compound; space group; functional; result
LiPt; P-6m2; DFT-r2SCAN; formation energy -0.64 eV per atom
Nb3Mo18Tc4S47; P31m; r2SCAN+rVV10; "density 5.00 g/cm³; energy above competing phases 45 meV/atom; cohesive energy 5.12 eV/atom"
SrLaInSeS3; Pnma, No. 62; derived from HSE06, and from the study of doping limits (r2SCAN+rVV10, against HSE06's band edges); span between the two doping limits 0.84 eV
magnesium gallium oxide (Mg6GaO8); Fm-3m, No. 225; DFT-r2SCAN; magnetic moment 0.07 μB per atom